Simulation summary

monoclinic MoW₃Se₆Te₂ in Pm
functional: PBE
remark: doubtful
electron effective mass m*: 0.72 m₀

SiPS3, sheet
functional: PBE
remark: doubtful
electron effective mass m*: 1.21 m₀

CdZnS2 in Ima2, -4.5% biaxial strain in the (100) plane
functional: PBE
electron effective mass m*: 0.15 m₀

rhombohedral LaKO₂ in R-3m
functional: MS2
electron effective mass m*: 0.79 m₀

carobbiite (KF), at 10 GPa
functional: PBE
electron effective mass m*: 0.52 m₀

monoclinic GaInSc₂Y₄N₈ in Cm, biaxially strained by -3.6% in the (001) plane
functional: PBEsol
electron effective mass m*: 0.26 m₀

hexagonal AlGaIn₂O₆ in P-6m2
functional: RPBE
electron effective mass m*: 0.22 m₀

orthorhombic AgK₄Cl₅ in Immm
functional: PBE
electron effective mass m*: 0.56 m₀

Mo₃WSSe₇, two-dimensional (2D) nanosheet, +1% in-plane biaxial strain
functional: GFN1-xTB (tight binding)
electron effective mass m*: 0.57 m₀

β-MoHg₂O₄, uniaxially strained by +2.4% along [001], zero transverse strain
functional: LDA
remark: doubtful
electron effective mass m*: 1.03 m₀

Ruddlesden–Popper Ti₃La₂K₂O₁₀, biaxially strained by -0.8% in the (110) plane
functional: PBE
electron effective mass m*: 0.63 m₀

tetragonal ScCa₂SbO₆ in I4/m
functional: WC
electron effective mass m*: 0.61 m₀